First-principles data

Calculations on Er on Y's site in Y6WO12 (R-3) (in the growth that favours it most) with r2SCAN with HSE06 band edges (remark: further charges may be stable) yield a formation energy with the Fermi level at midgap of 0.10 eV.
Calculations on the marcasite-type RuSb2(001) surface (Pnnm, no. 58) (terminated by a half-occupied layer of RuSb2 over RuSb2, from the bulk band edges) with HSE yield an electron affinity of 4.02 eV.
With r2SCAN+U, we obtain for a random alloy of Co0.5Mg0.5F2 (P42/mnm) a mean magnitude of m_s(Co) inside atomic spheres of 2.64 μ_B.
With r²SCAN, we obtain for a Na–P defect pair (Na_Cd–P_Te) in cubic CdTe (remark: the host may rearrange around Na_Cd–P_Te(+2); the host may rearrange around Na_Cd–P_Te(0); a lower state of Na_Cd–P_Te(0) may be missing) a trap level E_t − E_v (+2/0) of -0.17 eV.